First-principles data

clean molybdenum (110) surface, full inhibitor layer of p-toluidine (bound by toluidine → C7H8N* + ½ H2), grafting density 2.0 molecules/nm², 1.54 nm² simulation cell / r2SCAN+rVV10 / work function: 2.69 eV
pseudomorphic Rh on Nb(100), 1 monolayer / r2SCAN+rVV10 / work function: 4.29 eV / shortest distance from the first layer to substrate Nb: 2.62 Å / Bader charge per atom of the first layer: -0.95 e / magnitude of the top layer's Hirshfeld spin moment per atom: 0.00 μB / top layer's d-band centre relative to the Fermi level: -1.94 eV
NH$_{2}$-covered Mo/Si-terminated tetragonal MoSi$_{2}$(110), lateral cell area: 1.25 nm² / rev-vdW-DF2 (remark: the surface itself rearranges; at best metastable in rev-vdW-DF2) / work function (15.2 per nm²): 3.07 eV / mean Bader charge per adsorbate (15.2 per nm²): -0.67 e
isolated Au atom on a suspended pristine 1T-TiS$_{2}$ monolayer, adsorption configuration, supercell of 48 atoms excluding the adatom / r2SCAN+rVV10 / work function (on the atom's side): 5.47 eV
cubic CoSi$_{2}$ (Fm$\bar{3}$m), isolated [110] nanowire with a diameter of 0.87 nm, made, 18 atoms per unit cell, composition Co$_{6}$Si$_{12}$ / r2SCAN (remark: this method missed its lab check on elements' work functions) / work function: 4.76 eV
layer of adsorbed CH$_{3}$ on silicon-terminated NbSi$_{2}$ (10$\bar{1}$2), lateral cell area: 1.53 nm² / rev-vdW-DF2 (remark: the surface itself rearranges) / work function (6.5 per nm²): 3.54 eV / mean Bader charge per adsorbate (6.5 per nm²): -0.69 e / work function (7.8 per nm²): 3.68 eV / mean Bader charge per adsorbate (7.8 per nm²): -0.67 e / work function (9.1 per nm²): 3.57 eV / mean Bader charge per adsorbate (9.1 per nm²): -0.65 e
adlayer of Me-amd on Ni/Si-terminated NiSi(010) (axes b < a < c), 1.16 nm² cell, Me-amd: N,N'-dimethylacetamidinate / rev-vdW-DF2 / work function (0.9 per nm²): 3.56 eV / mean Bader charge per adsorbate (0.9 per nm²): -0.88 e / work function (1.7 per nm²): 2.64 eV / mean Bader charge per adsorbate (1.7 per nm²): -0.94 e / work function (2.6 per nm²): 2.42 eV / mean Bader charge per adsorbate (2.6 per nm²): -1.31 e
an adlayer of SiH on Si-terminated TaSi2(10-12), 1.53 nm² cell / rev-vdW-DF2 (remark: the surface itself rearranges) / work function (7.9 per nm²): 4.47 eV / mean Bader charge per adsorbate (7.9 per nm²): -0.15 e / work function (11.8 per nm²): 4.31 eV / mean Bader charge per adsorbate (11.8 per nm²): -0.09 e
AlF overlayer on the Al-terminated (110) face of γ-TiAl, lateral cell area: 1.37 nm² / rev-vdW-DF2 / work function (9.5 per nm²): 4.28 eV / mean Bader charge per adsorbate (9.5 per nm²): -0.16 e
TaP (I41md), free-standing 1.74 nm thick (112) film, 16 atomic layers, unlike faces with the top one Ta-terminated / r2SCAN (remark: this method missed its lab check on elements' work functions; magnetic here, unlike the bulk, perhaps spuriously) / work function (mean of the top and bottom faces): 4.14 eV
hexagonal MoP (P$\bar{6}$m2), freestanding 0.8 nm (0001) film, thickness 5 atomic layers, two Mo-terminated surfaces, plus an ordered top-side N adlayer, areal density 5.5 at./nm² / r2SCAN (remark: this method missed its lab check on elements' work functions) / work function (mean of the top and bottom faces): 4.47 eV
bare Cu(111), full inhibitor layer of trimethoxy(propyl)silane (bound by Si(nPr)(OMe)3 → SiC6H15O3* + ½ H2), 1.48 nm² cell, 2.0 molecules per nm² / r2SCAN+rVV10 (remark: the full layer is bonded otherwise than a lone molecule; the full layer is unfavourable at 200 °C and 100 Pa; this layer may not form) / work function: 3.24 eV
one K atom on free-standing graphene with a six-atom hole (one ring) whose 6 rim atoms are replaced by N, where it lands, in a periodic sheet of 66 atoms / r2SCAN+rVV10 / work function (on the atom's side): 3.89 eV
pseudomorphic Nb on W(110), 2 monolayers / r2SCAN+rVV10 / work function: 4.80 eV / shortest distance from the first layer to substrate W: 2.80 Å / Bader charge per atom of the first layer: 0.33 e / magnitude of the top layer's Hirshfeld spin moment per atom: 0.00 μB / top layer's d-band centre relative to the Fermi level: 1.01 eV
C overlayer of adatoms on Al-terminated Al$_{3}$Ti(110), lateral cell area: 1.4 nm² / rev-vdW-DF2 (remark: the surface itself rearranges; lies above a mixture of thinner and denser layers in rev-vdW-DF2) / work function (2.1 per nm²): 4.11 eV / work function (4.3 per nm²): 4.10 eV / mean Bader charge per adsorbate (4.3 per nm²): -2.66 e
cubic Ag (Fm$\bar{3}$m), freestanding 1.16 nm (110) film, 8 ML thick / PBEsol on rescaled r2SCAN geometries (remark: this method missed its lab check on elements' work functions) / work function: 4.33 eV